Simulation summary

Compound  System  Method  Remark  Change in energy once the other metal atoms can change sites [eV]
(110) CoF2 surface  vacancy left by removing a top Co atom (originally bonded to 5 F) and 2 F, 1.25 nm² cell  HSE06-D3(BJ)//r2SCAN+rVV10  not checked against measurements  -0.55